Calculated properties

Formula  Space group  Functional  Result
YAgCs2Cl6  Fm-3m  vdW-DF-cx  D_calc 3.75 g/cm^3
Zn4NaP3  R-3m  rev-vdW-DF2  total magnetic moment per atom 0.00 μB per atom